Simulation summary

Formula	Space group	System	Functional	Remark	Result
cubic diamond (C)	-	N(C)-B(C), charge -1, spin 1/2, about Cs symmetry, nucleus: C with 3 C at 1.48 Å, with the most spin	HSE06	-	principal ¹³C hyperfine value (smallest in size) 139 MHz; principal ¹³C hyperfine value (middle in size) 139 MHz; principal ¹³C hyperfine value (largest in size) 325 MHz; core-polarization part of the isotropic ¹³C hyperfine coupling -74.0 MHz
H/Ge(110) at a coverage of one H on every top-layer Ge atom	-	etch step (*Ge)(*GeH)2Ge• + BCl3(g) → (*Ge)(*GeH)2GeCl + BCl2(g) (the dangling bond taking Cl from BCl3), periodic slab with a lateral area of 1.36 nm²	transition-state theory on RPBE//r2SCAN+rVV10	r2SCAN+rVV10 missed its lab check on barriers; semilocal DFT tends to lower or remove radicals' barriers	log10 of the rate of crossing the barrier in s⁻¹ (from the gas at 1 Torr, per free site, 25 °C) -26.8; log10 of the rate of crossing the barrier in s⁻¹ (from the gas at 1 Torr, per free site, 250 °C) -14.3; log10 of the rate of crossing the barrier in s⁻¹ (from the gas at 1 Torr, per free site, 600 °C) -7.4
Si2N2O	Cmc21	B on Si's site next to B on Si's site, charge -1, spin 1/2, about C1 symmetry, nucleus: O with 1 B at 1.46 Å and 1 Si at 1.61 Å, 2.47 Å from the atom with the most spin	DD-PBE0 on HSE06 geometries	-	isotropic ¹⁷O hyperfine coupling a -22.4 MHz; axial ¹⁷O hyperfine coupling b (A∥ = a + 2b) -4.73 MHz; quadrupole coupling eQVzz/h of ¹⁷O -6.74 MHz; net spin on the atom (in its Voronoi cell) 0.026 electrons
hydroxylated (101) face of α-cristobalite SiO₂ with 4.9 OH nm⁻² present as single silanols	-	band of the bend of OH bonded to Si (mixed with the Si-O stretch of OH bonded to Si; motion of the slab's own bonds; 5 modes per cell) at the reacting site after the step Sn-O-H* + HfCl4 → Sn-O-HfCl3* + HCl (earlier: SnCl4 binds at O-H and loses Cl as HCl, then H2O replaces the grafted group's Cl with OH, releasing HCl (three times)), lateral cell size 1.6 nm²	r2SCAN+rVV10	not checked against measurements; the product may have lower forms	infrared intensity (per cell, field normal to the surface) 240 km/mol
amorphous In-Ga-O with In:Ga = 1:2	-	O atom (bonded to 1 In and 2 Ga; 2.26 Å from the defect) at interstitial H (charge -1; as a hydroxyl; nearest metals Ga at 2.4 Å, In at 2.8 Å, Ga at 2.9 Å, Ga at 3.1 Å and Ga at 3.4 Å)	LAK on r2SCAN geometries	such values missed their lab check; a learned potential made the glass; metals trap two of the electrons, and in HSE06 such forms are almost never as stable as charge +1	quadrupole coupling C_Q of ¹⁷O 4.92 MHz
isolated Ti adatom on V(110)	-	-	transition-state theory on RPBE with PBEsol's prefactor	the same calculation in r2SCAN+rVV10 missed its lab check on barriers; the slab's magnetism may be an artefact	rate per path of hopping in the second easiest direction (25 °C) 3.5e+10 s⁻¹; rate per path of hopping in the second easiest direction (100 °C) 8.8e+10 s⁻¹
rock-salt CaO with 1 Mg for Ca in 16 formula units	-	stress-free, space group Im-3m, pseudocubic axes a ≤ b ≤ c	r2SCAN+rVV10	this method missed its lab check	soft-mode frequency along a 156 cm-1; soft-mode frequency along b 156 cm-1; soft-mode frequency along c 156 cm-1; soft-mode share of the ionic permittivity along a 0.11; soft-mode share of the ionic permittivity along b 0.11; soft-mode share of the ionic permittivity along c 0.11
a-InGaZnO (In:Ga:Zn = 1:3:2)	-	O atom (bonded to 2 In and 1 Ga at 1.80 to 2.13 Å), melt-quench model no. 6, without defects	r2SCAN	such values missed their lab check; a learned potential made the glass	quadrupole coupling C_Q of ¹⁷O 4.12 MHz; field-gradient asymmetry η 0.54
hydrogen interstitial (H_i) in a-In-Ga-Zn-O with In:Ga:Zn = 4:1:1	-	sample #7, 174 atoms	DD-PBE0	a learned potential made the glass; the activation energy is too high, to judge by measurements; corrected for the glass's own relaxation	long-range migration barrier from the deepest site (charge +1) 0.93 eV
amorphous In-Zn-O with In:Zn = 1:5	-	O atom (neighbours Zn at 1.86 Å (which has 3 O), Zn at 1.95 Å (4 O), Zn at 2.14 Å (4 O), In at 2.17 Å (5 O); 2.46 Å from the defect) at an O vacancy (charge +2; the missing O was bonded to 1 In and 3 Zn; nearest metals Zn at 2.0 Å, Zn at 2.2 Å, Zn at 2.5 Å, In at 2.6 Å and In at 3.3 Å)	HSE06 ΔSCF on r2SCAN geometries	not checked against measurements; a learned potential made the glass; without the cell's charged background, about 0.2 eV higher per unit of positive charge	core-level O 1s binding-energy shift (relative to its element's mean in the defect-free film) 0.52 eV
monoclinic HfO₂	P2₁/c	Y(Hf)-W(Hf), charge -1, spin 1, about C1 symmetry, nucleus: W with 7 O at 1.99 to 2.19 Å, part of the defect and with the most spin	DD-PBE0 on HSE06 geometries	transition-metal guests' couplings missed their lab check; much of the isotropic part may be the PAW potential's error; the PAW potential made test molecules' isotropic parts too large; the orbital term is left out, and may be large; the isotropic part lacks core polarization	isotropic ¹⁸³W hyperfine coupling a -196 MHz
[Pt(C₂H₄NO₂)(OH)(H₂O)](aq)	-	square planar, singlet, ligand bound by 1 amine N and 1 carboxyl O; ligand, in any protonation state: glycinate	ωB97M-V/SMD//B3LYP-D4 with 12 explicit outer waters	-	total intrinsic atomic orbital charge on the outer waters -0.12 e
cubic Y₂O₃	-	Si(Y) center, charge +2, spin 1/2, on the Y site with 6 O at a mean 2.28 Å, about C1 symmetry, nucleus: Si with 4 O at 1.68 to 1.69 Å, part of the defect, 2.97 Å from the atom with the most spin	DD-PBE0 on HSE06 geometries	the isotropic part lacks core polarization	isotropic ²⁹Si hyperfine coupling a 2.25 MHz; axial ²⁹Si hyperfine coupling b (A∥ = a + 2b) -0.50 MHz
a free-standing (110) film of 8 cation layers cut from cubic (fluorite, Fm-3m) CeO2	-	at +2% biaxial strain, bare	r2SCAN+rVV10	not checked against measurements	mean bond length of O bound to 3 cations (at the surface) 2.32 Å; mean Bader charge of O bound to 3 cations (at the surface) -1.16 e
MgZnO₂	Pmc2₁	Rh(Mg) center, atomically ordered alloy	r2SCAN	this charge state isn't settled	Bader charge of the Rh atom (defect charge +1) 1.25 e
bare NiAl(110)	-	ordered monolayer of the sulfonic acid C18H38O3S (R-SO3H → RSO3* + ½ H2, R = octadecyl), 4.33 molecules per nm², 1 per cell	optB88-vdW on rev-vdW-DF2 geometries	not checked against measurements; noisy by about 0.05 eV	work function of the uncoated surface 4.91 eV
a-InGaZnO (In:Ga:Zn = 1:4:1)	-	Ga atom (bonded to 5 O; 2.53 Å from the defect) at interstitial H (charge +1; as a hydroxyl; nearest metals Ga at 2.5 Å, Ga at 2.5 Å, Ga at 2.8 Å, Ga at 2.8 Å and In at 3.0 Å)	LAK on r2SCAN geometries	such values missed their lab check; a learned potential made the glass	quadrupole coupling C_Q of ⁷¹Ga -24.1 MHz
clean h-La₂O₃(0001) surface	-	Mo atom (bonded to 6 C) of intact adsorbed Mo(CO)6, surface concentration Γ = 0.83 nm⁻²	PBEsol ΔSCF on r2SCAN+rVV10 geometries	not checked against measurements; a bond of the surface opens; a little less sure, as it converged slowly; less sure for a transition metal in a compound	core-level Mo 3d5/2 binding-energy shift (relative to Mo bonded to 6 C in gaseous hexacarbonylmolybdenum) -2.27 eV
a-InGaZnO (In:Ga:Zn = 2:1:3)	-	O atom (bonded to 1 In, 1 Ga and 1 Zn; 3.11 Å from the defect) at interstitial H (charge -1; as a hydroxyl; nearest metals Zn at 2.6 Å, Zn at 2.6 Å, In at 2.6 Å, In at 2.8 Å and In at 2.8 Å)	HSE06 on r2SCAN geometries	such values missed their lab check; a learned potential made the glass; it may ionize in a larger cell; metals trap two of the electrons, and in HSE06 such forms are almost never as stable as charge +1; includes a lasting rearrangement of the glass	quadrupole coupling C_Q of ¹⁷O 5.30 MHz
HfZrO₄	Pc	Sc(Hf)-Ga(Hf), polar orthorhombic phase, Hf and Zr in alternate (001) planes, charge -1, spin 1/2, about C1 symmetry, nucleus: O with 1 Sc at 2.05 Å, 1 Zr at 2.11 Å and 1 Hf at 2.17 Å, 2.69 Å from the atom with the most spin	HSE06	this charge is never the stable one	net p spin on the atom (in its PAW sphere) 0.055 electrons
beta-Ga₂O₃	C2/m	Oᵢ-Si(Ga), charge -1, at a 4-fold site of Ga, C1 symmetry, atom: the defect's Si, with 5 O as neighbours	r2SCAN	the structure may be metastable in r2SCAN	single-atom (Einstein) wavenumber (stiffest axis, with all other atoms held) 601 cm-1; single-atom (Einstein) wavenumber (middle axis, with all other atoms held) 575 cm-1; single-atom (Einstein) wavenumber (softest axis, with all other atoms held) 529 cm-1
reaction N2H4* → 2 NH2* on Ru(0001) precovered with 2.0 tmm per nm²	-	1.02 nm² cell, tmm: trimethylenemethane	harmonic transition-state theory on optB88-vdW//rev-vdW-DF2	the same calculation in rev-vdW-DF2 missed its lab check on clean surfaces' barriers; any barrier to entering the layer is left out	log10 of the reaction probability per collision from the gas (300 °C, if the layer doesn't block it) 0.0
gas-phase ligand exchange Ti(CH3)2CpCl + Al(CH3)3 → Ti(CH3)3Cp + Al(CH3)2Cl	-	-	ωB97M-V//ωB97X-D3(BJ)	-	Eckart tunneling factor at the highest transition state (100 °C) 1; Eckart tunneling factor at the highest transition state (200 °C) 1; Eckart tunneling factor at the highest transition state (300 °C) 1; Eckart tunneling factor at the highest transition state (400 °C) 1
Al(N(CH3)2)Cl adsorbed on Al/Cu-terminated θ-CuAl2(101)	-	-	RPBE//rev-vdW-DF2	the same calculation in rev-vdW-DF2 missed its lab check	formation energy (against Al(s), CH4(g), NH3(g), HCl(g) and H2(g)) 0.39 eV
amorphous Ga-Zn-O with Ga:Zn = 2:1	-	Zn atom (bonded to 4 O; 2.69 Å from the defect) at an O vacancy holding two H (charge +2; as one H on metal and a hydroxyl; the missing O was bonded to 2 Ga and 2 Zn; nearest metals Ga at 1.9 Å, Zn at 1.9 Å, Ga at 2.4 Å, Zn at 2.5 Å and Zn at 3.3 Å)	r2SCAN	such values missed their lab check; a learned potential made the glass	quadrupole coupling C_Q of ⁶⁷Zn 14.2 MHz; field-gradient asymmetry η 0.49
2H-AlN	-	Si(Al)-Sc(Al), charge +1, atom: Sc with 4 N at 2.03 to 2.09 Å, part of the defect	r2SCAN ΔSCF	such values missed their lab check, which had only other elements	core-level Sc 2p binding-energy shift (relative to Sc on Al's site at charge 0) 0.64 eV; initial-state part of the Sc 2p shift (relative to Sc on Al's site at charge 0) 0.66 eV; final-state (screening) part of the Sc 2p shift (relative to Sc on Al's site at charge 0) -0.02 eV
gaseous WCp2	-	name: bis(cyclopentadienyl)tungsten	G0W0@ωB97X-D3(BJ)//ωB97X-D3(BJ)	not checked against measurements	binding energy of occupied level 7 (counted from the highest, with levels of like energy grouped) 9.6 eV; binding energy of occupied level 8 (counted from the highest, with levels of like energy grouped) 9.9 eV; binding energy of occupied level 9 (counted from the highest, with levels of like energy grouped) 12.3 eV; binding energy of occupied level 10 (counted from the highest, with levels of like energy grouped) 13.0 eV; binding energy of occupied level 11 (counted from the highest, with levels of like energy grouped) 13.7 eV; binding energy of occupied level 12 (counted from the highest, with levels of like energy grouped) 13.8 eV
amorphous In-Zn-O with In:Zn = 5:1	-	O atom (bonded to 2 In and 1 Zn; 2.70 Å from the defect) at two interstitial H from a split H2 (charge 0; as one H on metal and a hydroxyl; the metals nearest to either H are In at 1.8 Å, Zn at 2.3 Å, Zn at 2.4 Å, In at 2.8 Å and In at 2.8 Å)	LAK on r2SCAN geometries	such values missed their lab check; a learned potential made the glass	quadrupole coupling C_Q of ¹⁷O 5.07 MHz
Al(CH₃) adsorption on RhAl(110) terminated by both Al and Rh, bearing 6.9 preadsorbed Al(CH₃) per nm²	-	simulation cell of 1.01 nm² in the surface plane	RPBE//rev-vdW-DF2	the same calculation in rev-vdW-DF2 missed its lab check on clean surfaces	formation energy (against Al(s), CH4(g) and H2(g)) 0.85 eV; change in adsorption energy from the clean surface (positive if weaker) 1.49 eV
Si-I	-	Oᵢ-Al(Si), spin-polarized, total moment 0 μB at charge state +1 and 1 μB at charge state 0	HSE06	one charge is never the lowest (negative U); one vibration describes it poorly; such values missed their lab check	effective phonon energy (charge +1, along the +1/0 configuration coordinate) 37 meV; effective phonon energy (charge 0, along the +1/0 configuration coordinate) 23 meV
hydroxylated α-Al₂O₃(0001) surface with 15.3 bridging OH groups per nm²	-	band of the bend of OH bonded to two Al (the highest in wavenumber of 3 such; one mode per cell) at the reacting site after the step O-SiMe3* + TiCl4 → O-TiCl3* + SiMe3Cl (earlier: SiMe3(NMe2) binds at O-H and loses NMe2 as HNMe2), lateral cell size 1.4 nm²	rev-vdW-DF2	such values missed their lab check in r2SCAN+rVV10; the product may have lower forms	harmonic wavenumber 935 cm-1
the product complex of the gas-phase ligand exchange RhHCl2 + AlH3 → RhH2Cl + AlH2Cl	-	triplet	ωB97X-D3(BJ)	-	Al-Cl distance (bond that the reaction forms) 2.10 Å; Al-Cl Mayer bond order (bond that the reaction forms) 1.18